| Crystal | Symmetry | Case | Functional | Remark | Result |
|---|---|---|---|---|---|
| bare CoSi2(111) slab whose topmost trilayer is Si–Co–Si | - | surface Si atom (bonded to 3 Co and 2 Si, and to O of the adsorbate; 0.1 Å above the adsorbate-free surface's top heavy atom) beside intact adsorbed hexafluoroacetylacetone (enol), adsorption density 0.91 nm⁻² | r²SCAN+rVV10 | - | length of the shortest silicon–cobalt bond 2.24 Å; max. Si-Co bond distance 2.35 Å; shortest Si–Si bond 2.51 Å; longest Si–Si bond length 2.57 Å; Si–O bond length to the adsorbate 1.71 Å |
| polar orthorhombic (Pca21) ZrO2 with uncompensated vacancies on 1.56% of the O sites | - | stress-free, Zr32O63 cell, lowest unconstrained path found for polarization reversal in 32 formula units | r²SCAN+rVV10 | not checked against measurements; a path that begins at a vacancy wasn't tried | ferroelectric switching barrier 40.7 meV per formula unit |
| SiO2 on the polar faces of 4H-SiC | - | Si atom (bonded to 4 C at 1.81 to 1.92 Å; bonded to the added C; 3.0 Å into the 4H-SiC from the interface at the Si face (0001) of 4H-SiC) at interstitial C (charge -1; spin moment 1 μB; 3.1 Å into the 4H-SiC from the interface at the Si face (0001) of 4H-SiC) in a stack | r²SCAN ΔSCF on HSE06 geometries | atoms' shifts narrowly missed their lab check; one small model of the interface; the mean of any spin-split line; the frozen core made Si's shifts 12% too large in test molecules | ΔBE (Si 2p, same atom, with defect minus without) -0.64 eV |
| methylated amorphous SiO2 with 2.8 Si-CH3/nm² and 1.4 OH/nm² (model of SiOCH) | - | reaction OH* + aniline → NHPh* + H2O, 1.45 nm² surface unit cell, gas-phase pressure of 10 Pa | transition-state theory on optB88-vdW//r²SCAN+rVV10 | not checked against measurements; one patch of a glass that a learned potential made; the slab may have a lower form; with estimated vibrations | activation energy from the local Arrhenius slope for gaseous product desorption at 250 °C 0.41 eV; base-10 logarithm of the product desorption rate constant in s⁻¹ at 250 °C 12.6 |
| reaction Al(dmap)Cl* → Al(dmap)* + Cl* on Al/Ni-terminated NiAl(110) | - | dmap: 1-dimethylamino-2-propoxide | RPBE//rev-vdW-DF2 | the top lies below the separated reactants or products | activation barrier relative to the adsorbed reactant 0.68 eV |
| (211) twin boundary in C54 TiSi2 | - | with a the shortest axis and c the longest | RPBE | not checked against measurements | work of separation, W_sep 1.98 J/m^2 |
| SiH3(NMe2) adsorbed on bare Mo(110) | - | coverage 0.89 per nm², intact | rev-vdW-DF2 | the same calculation in r2SCAN+rVV10 missed its lab check; at best metastable, as a reacted form is lower in r2SCAN+rVV10 | adsorption energy E_ads (negative = exothermic) -3.00 eV |
| dipolar dissociation (DD) channel e⁻ + Si(SiCl3)Cl2 → [SiCl3]⁻ + [SiCl2]⁺ + e⁻ (gas phase) | - | - | CCSD(T)//ωB97X-D3(BJ) | not checked against measurements | 0 K thermochemical limit for the reaction 8.24 eV |
| cubic rhodium aluminide (RhAl) | Pm-3m, no. 221 | C bound to the Al vacancy, C uptake from CH4 with H2 evolution, at a site bordered by 1 Al and 4 Rh, counting the cost of creating the vacancy by moving one Al to its elemental phase | r²SCAN+rVV10 on rescaled r²SCAN geometries | not checked against measurements | E_sol (no ZPE) 7.30 eV; ΔE_sol (with r2SCAN ZPE correction) 6.73 eV |
| Cu2O(100) surface bearing 5.6 bridging OH groups per nm², representing the native oxide of copper | - | reaction O-H* + RuO4 → O-RuO3(OH)*, cell footprint 1.43 nm² | rev-vdW-DF2//r²SCAN+rVV10 | not checked against measurements | energy change of reaction from isolated reactants to adsorbed products -1.17 eV |
| hexagonal aluminum nitride (AlN) | P6_3mc, no. 186 | lattice Al atom given an initial recoil energy, wurtzite structure, bonded to 4 N, 192-atom cell at 0 K, kicked along [0.78 0.11 -0.89 -1], 52° from pointing at a bonded neighbour, on a line that passes 1.0 Å from the Al atom 4.2 Å ahead | r²SCAN molecular dynamics | - | maximum PKA displacement at a recoil energy of 35.7 eV 3.43 Å; maximum PKA displacement at a recoil energy of 39.1 eV 3.72 Å; maximum PKA displacement at a recoil energy of 42.8 eV 4.72 Å |
| a-In-Ga-O (cation ratio In:Ga = 1:5) | - | Ga atom (bonded to 6 O; 3.66 Å from the defect) at an O vacancy holding one H (charge -1; as H on metal; the missing O was bonded to 1 In and 3 Ga; nearest metals Ga at 1.5 Å, Ga at 2.1 Å, Ga at 2.1 Å, In at 2.3 Å and In at 3.5 Å) | HSE06 on r²SCAN geometries | such values missed their lab check; a learned potential made the glass; metals trap two of the electrons, and in HSE06 such forms are almost never as stable as charge +1 | ⁷¹Ga quadrupolar coupling constant C_Q -16.7 MHz |
| reactant complex of the gas-phase oxidative addition Ru(PhEt) + HCl → RuH(PhEt)Cl | - | triplet; PhEt: ethylbenzene | PBE0-D3(BJ)//ωB97X-D3(BJ) (ωB97X-V for some structures) | not checked against measurements | enthalpy relative to the separated reactants at 298 K -46.9 kJ/mol |
| the reaction Ta(C2H5)Cl4* → TaCl4* + C2H5* on Al-terminated Al3Ta(110) | - | - | rev-vdW-DF2 | this method missed its lab check | activation barrier relative to the adsorbed reactant 0.40 eV |
| Al3Zr | I4/mmm | Ni on Al's site, the 4c Al site, D023 structure | RPBE | not checked against measurements | formation energy above that of the most favorable Ni site, at the Al-rich extreme where the formation energy of a native defect falls to zero 0.76 eV; formation energy above that of the most favorable Ni site, at the Zr-rich extreme where the formation energy of a native defect falls to zero 0.00 eV; ΔEf relative to the most stable Ni site (midpoint chemical potentials) 0.00 eV |
| gallium(III) nitride (GaN) | - | Ge replacing N, spin-polarized, total moment 2 μB at charge state +1 and 1 μB at charge state 0 | r²SCAN | such energies were too low in their lab check | Eem^vert (e⁻ capture, initial q = +1) 1.04 eV; vertical photoionization energy for electron emission from charge state 0 1.99 eV; vertical PL energy, valence band hole captured by the defect at q = 0 0.37 eV; vertical photoionization energy for hole emission from charge state +1 1.32 eV |
| gas-phase dissociative ionization e⁻ + HfF(NMe2) → Hf(NMe2) + F⁺ + 2 e⁻ | - | - | ωB97M-V//ωB97X-D3(BJ) | not checked against measurements | 0 K thermochemical limit for the reaction 24.25 eV |
| the gas-phase insertion SiH4 + GeH2 → GeH3SiH3 | - | - | PBE0-D3(BJ)//ωB97X-D3(BJ) | - | ΔHr(T = 298 K) -189.4 kJ/mol |
| bare Ir(111) surface | - | Br atom (bonded to H, and to Ir of the surface) of intact adsorbed HBr, adsorption density 0.98 nm⁻² | RPBE ΔSCF on r²SCAN+rVV10 geometries | not checked against measurements; at best metastable, as a reacted form is lower | Br 3d5/2 BE shift (after adding the work function of the surface without adsorbates, reference: Br attached to H in HBr vapor) -1.55 eV |
| pristine Ru(0001) | - | reaction HfCl4 → HfCl3* + Cl* at a full inhibitor layer of 1,2,4-triazole (bound by triazole → C2H3N3*; 3.8 per nm²), less one molecule per cell,, cell footprint 1.57 nm² | rev-vdW-DF2//r²SCAN+rVV10 | not checked against measurements; the inhibitors move aside, over an unknown barrier | energy change of reaction from isolated reactants to adsorbed products -2.66 eV |
| the gas-phase dissociative ionization e⁻ + CoHF2 → CoF2 + H⁺ + 2 e⁻ | - | - | B2GP-PLYP-D3(BJ)//ωB97X-D3(BJ) | not checked against measurements; spin-contaminated | 0 K thermochemical limit for the reaction 14.47 eV |
| HfO2(001) (monoclinic, clean surface) | - | surface Hf atom (bonded to 5 O, and to O of the adsorbate; 0.7 Å below the adsorbate-free surface's top heavy atom) beside reacted MoO2Cl2 (split into ClMoO2 (on Hf and O) and Cl (on Hf)), adsorption density 0.95 nm⁻² | HSE06 ΔSCF on r²SCAN+rVV10 geometries | its lab check passed, but had no case like this; the surface is metastable, as it has a lower form; other products may be lower; less sure for a transition metal in a compound | ΔBE(Hf 4f7/2) vs. the substrate peak -0.13 eV |
| (100)-oriented MgO with a clean surface | - | reaction Mg* + AlCl3(g) → [1 Al in Mg's place, with 1 Cl adsorbed]* + MgCl2(g) at a top Mg atom (originally bonded to 5 O), simulation cell with a 1.41 nm² cross-section parallel to the surface | rev-vdW-DF2//r²SCAN+rVV10 | not checked against measurements | ΔE_rxn of the conversion -0.59 eV |
| OSG network (SiCOH) of composition Si22C22O33H66 with as many CH3 groups as silicon atoms | - | reaction Si-CH3 + HCl → Si-Cl + CH4 of one molecule with one Si-CH3 bond, precursor complex at one representative site, r(Si–C) = 1.84 Å, first shell of attacked Si: 3 O + 1 C, of leaving C: 3 H + 1 Si, at 111°, 111° and 111° from the C–Si bond | r²SCAN+rVV10 | the glass is a bond-switching model | partial charge of the attacked silicon from Bader analysis 3.15 e; partial charge (Bader) on the leaving C -0.73 e; AIM charge on the chlorine atom from the reactant molecule -0.42 e; Bader charge on the transferred H atom 0.39 e |
| dissociation step *CH3C(O)CHC(O)O → *CH3C(CH)O + *CO2 on the (111) facet of Cu | - | - | RPBE//rev-vdW-DF2 | - | activation barrier relative to the adsorbed reactant 0.63 eV |
| bare InAs(110) | - | reaction Be (adatom) + In (top layer) → Be (top layer) + In (adatom) (an adatom's exchange into the top layer), cell cross-section 1.57 nm² parallel to the surface | transition-state theory on rev-vdW-DF2//r²SCAN+rVV10 | not checked against measurements | log10 of the rate coefficient for crossing the barrier, in s⁻¹, at 400 °C 11.2; log10 of the rate coefficient for crossing the barrier, in s⁻¹, at 550 °C 11.5; log10 of the rate coefficient for crossing the barrier, in s⁻¹, at 700 °C 11.7 |
| BN adsorbed on CoSi(100) exposing both Co and Si atoms | - | - | rev-vdW-DF2 | - | adsorbate net charge from Bader charge analysis -1.15 e; ΔΦ (after minus before adsorption) at one adsorbate per 1.17 nm² 0.22 eV; highest harmonic vibrational frequency of the adsorbate 1235 cm^-1 |
| CCHCHCO adsorbed on Rh(211) | - | - | rev-vdW-DF2 | - | adsorbate net charge from Bader charge analysis -0.79 e; ΔΦ (after minus before adsorption) at one adsorbate per 1.07 nm² -0.22 eV; highest harmonic vibrational frequency of the adsorbate 2992 cm^-1 |
| gas-phase ion-pair formation e⁻ + Zn(SiMe3)2 → Zn(SiMe3)⁺ + SiMe3⁻ + e⁻ | - | - | r²SCAN-D4//ωB97X-D3(BJ) | not checked against measurements | 0 K thermochemical limit for the reaction 7.88 eV |
| a bilayer of α-In2Se3-type Ga2Se3 (fourfold side down) sliding from AbBcA BaAcB to AbBcA CbBaC stacking | - | sites lettered from the bottom, anions in capitals | LDA | not checked against measurements | unit-cell parameter frozen at the single-layer value 3.736 Å |
| W(100) slab with a single C-for-W substitution at 1.5 Å depth | - | off-site relaxation of C | RPBE on rescaled rev-vdW-DF2 geometries | the same calculation in rev-vdW-DF2 missed its lab check on pure metals; metastable, as a structure with a displaced host atom lies over 1 eV lower | reaction energy for C substitution on the W site, consuming CH4(g) and producing 2 H2(g) and W(s) 1.92 eV; segregation energy ΔE_seg referenced to a like site 4.6 Å beneath the surface (negative values favour this site) -2.46 eV |
| single gas-phase pair of neutral Tc atoms | - | lowest state found, referenced to the free atoms | scalar-relativistic MP2 | not checked against measurements; less sure, as one determinant describes the pair poorly; far from CCSD(T), as second order isn't enough | E_int at R = 1.5 Å 3.363 eV |